Simulation summary

crystal	symmetry	system	functional	volume [Å³ per atom]
Rb<sub>3</sub>NbSe<sub>3</sub>Te	R3m, no. 160	-	vdW-DF3-opt2	36.1
Sn<sub>3</sub>Ge<sub>2</sub>Pb<sub>7</sub>	Cm, no. 8	-	DFT-r2SCAN	36.9
MgSnO<sub>3</sub> (magnesium metastannate)	P2<sub>1</sub>/m, no. 11	-	DFT (LDA)	12.8
Cu<sub>2</sub>CdGeSe<sub>3</sub>Te	Cm, no. 8	under uniaxial strain of +0.5% in the [010] direction	vdW-DF3-opt2	24.6
Ti<sub>2</sub>Nb<sub>2</sub>CN<sub>3</sub>	Amm2, no. 38	-	DFT-r2SCAN	10.5
RhCu<sub>3</sub>	Cmmm, no. 65	-	rSCAN	12.2
MgP<sub>2</sub>	I4<sub>1</sub>22, no. 98	-	DFT-r2SCAN	21.5
BaCaZn<sub>2</sub>Sn<sub>2</sub>	P-3m1, no. 164	-	DFT-HSE06	28.2